{"compound": "Li4IrO4", "space_group": "#87", "method": "BEEF-vdW", "remark": "not the ground state", "largest spin moment on one atom [μB]": 1.802}
{"compound": "RuBi2AlO6", "space_group": "#148", "method": "r2SCAN", "lowest optical phonon at the zone centre (negative if imaginary) [cm⁻¹]": -811.0}